DFT-r2SCAN gives BaAg$_{2}$SiSe$_{4}$ [I$\bar{4}$2m, #121] a formation energy of -0.9 eV/atom.
GFN1-xTB (tight binding) gives In$_{4}$N$_{3}$Sb [Pm, #6] (remark: doubtful: it relaxed to a cell whose proportions differ from the given one's by over 8%) a lowest optical phonon at the zone centre (negative if imaginary) of 22.02 cm⁻¹.
TASK gives RbMgScCl$_{6}$ [P312, #149] (remark: doubtful) a hole mass (harmonic mean over directions) of 3.451 m_e.
Measurements on SiO2 (amorphous) find an electronic permittivity of 2.25. Measurements on SiO2 (quartz) find a refractive index of 1.544 (white light). DFT-r2SCAN gives moganite (SiO2) [C2/c] a mean electronic relative permittivity of 2.375 and a long-wavelength refractive index (mean over directions) of 1.541.
rSCAN predicts that CaZrCo$_{2}$ [P4/mmm, #123] has a theoretical band gap of 0.0 eV.
r²SCAN-L gives WCu4Al3 [P4/mmm] a volume of 13 Å³/atom.
HSEsol gives Ti$_{2}$ZrVGe$_{2}$ [P$\bar{4}$m2, #115] (ε$_{biax}$ = -1.5% in the (001) plane, all other strains zero) a theoretical band gap of 0.0 eV.
DFT-r2SCAN gives half-Heusler ScRhTe ((001)-plane biaxial strain: +1.5%) an energy relative to the unstrained cell of 5.409 meV/atom and a mean in-plane stress, positive in tension of 2.764 GPa.
DFT-PBEsol predicts that Na$_{2}$SrSiO$_{4}$ [I$\bar{4}$2m, #121] has a mean electron effective mass of 0.42 m_e.
DFT-r2SCAN predicts that MgMoCl$_{6}$ [R$\bar{3}$, #148] has a lowest optical phonon at the zone centre (negative if imaginary) of 102.0 cm⁻¹.
SevenNet-0 (machine-learned potential) gives PbHfO$_{3}$ (lead hafnate) [Cm, #8] a formation energy of -2.6 eV/atom.
DFT-HSE06 gives V$_{2}$CrFe [C2, #5] a theoretical band gap of 0.0 eV.
DFT-HSE06 predicts that PbBe$_{4}$SSe$_{4}$ [I$\bar{4}$m2, #119] (at the lattice parameters of CdBe$_{4}$SSe$_{4}$) has a theoretical band gap of 0.9 eV.
DFT-r2SCAN gives Be$_{3}$HgTe$_{4}$ [P$\bar{4}$3m, #215] (ε$_{biax}$ = +3% in the (110) plane, all other strains zero) (remark: doubtful) a mean electronic relative permittivity of 8.143 and a long-wavelength refractive index (mean over directions) of 2.854.
optB88-vdW predicts that SrCaPt$_{2}$Ga [Imm2, #44] (ε$_{biax}$ = -1.5% in the (010) plane, all other strains zero) has a density of states within about 0.2 eV of the Fermi level of 0.392 states/eV per atom.
MACE-MPA-0 (machine-learned potential) gives La6MnZnN2 [I4/mmm] (remark: without LO-TO splitting) a highest zone-center phonon frequency of 283 cm-1.